First-principles data

Q: What does vdW-DF3-opt2 give for oxygen difluoride (OF2) in P4_2/mnm, tetragonal?
A: The mean atomic volume is 13.0 A^3/atom.

Q: What does BEEF-vdW give for NdCuSi in P4/nmm, tetragonal (remark: doubtful: the cell isn't fully relaxed)?
A: The ΔHf is -0.49 eV per atom.

Task: estimate the r²SCAN+rVV10 result for iron(III) iodide (FeI3) in R-3, rhombohedral.
Answer: D_calc 5.191 g cm⁻³, mean nearest-neighbor separation 2.766 Å, cell parameter a 6.953 Å, lattice parameter c 20.01 Å and average distance from the Fe site to its 6 nearest neighbors 2.767 Å

Task: estimate the PET-OMat-S (machine-learned potential) result for Pt5Rh2Al7 in Cmmm, orthorhombic.
Answer: B0 187 GPa

Task: estimate the SevenNet-0 (machine-learned potential) result for Hf3WCo2Ge3 in Amm2, orthorhombic (remark: doubtful: it relaxed to a cell whose proportions differ from the given one's by over 8%).
Answer: ΔHf -0.60 eV per atom

Task: estimate the HSE06+D3(BJ) result for sulfur (S) in P2_1/c, monoclinic (at 4 GPa).
Answer: computed band-gap energy 2.97 eV
Experiment gives S (Fddd) at ambient pressure a band gap of 2.5 eV.

Q: What does PET-OMat-S (machine-learned potential) give for Nb4TaC5 in I4/m, tetragonal?
A: The B0 is 291 GPa.

Q: What does rVV10 give for C10H5FN2 in P-1 (at 1.5 GPa)?
A: The frequency of the lowest Γ-point optical mode (negative values denote imaginary frequencies) is 53.21 cm-1.

Q: What does OFR2 give for Sc6SnTe4S in C2/m, monoclinic?
A: The ΔHf is -1.26 eV per atom.

Task: estimate the DFT-PBEsol result for MnTcF6 in Fm-3m, cubic (spins alternating (001) planes).
Answer: mean atomic volume 16.0 A^3/atom

Q: What does DFT-PBEsol give for U2Cr3Si in P6_3/mmc, hexagonal?
A: The near-Fermi-level density of states (DOS, window half-width ≈ 0.4 eV) is 1.509 states/eV per atom.

Task: estimate the DFT-PBEsol result for Rh3Te4 in C2/m, monoclinic.
Answer: near-Fermi-level density of states (DOS, window half-width ≈ 0.2 eV) 0.567 states/eV per atom